Simulation summary

| Crystal | Case | Theory | Remark | Result |
|---|---|---|---|---|
| hydroxylated (101) face of α-cristobalite SiO2 with 4.9 OH nm⁻² present as single silanols | band of the Hf-O stretch of OH bonded to Hf and In (one mode per cell) at the reacting site after the step Hf-O-H* + InMe3 → Hf-O-InMe2* + CH4 (earlier: HfCl4 binds at O-H and loses Cl as HCl, then H2O replaces the grafted group's Cl with OH, releasing HCl (three times)), 1.6 nm² supercell | rev-vdW-DF2 | not checked against measurements; the product may have lower forms | I_IR per cell (E ⊥ surface) 37 km/mol |
| H-terminated Si(110) (apart from the reaction site) | band of the Si-H stretch of SiH bonded to three Si (2 modes per cell) beside the reacting site before the step Ge2H6(g) → GeH3* + GeH3* (at two bonded surface atoms (bare Si and bare Ge)), 1.3 nm² supercell | DFT-PBEsol | not checked against measurements; rough, from few k-points | total in-plane IR intensity per cell (both components added) 160 km/mol |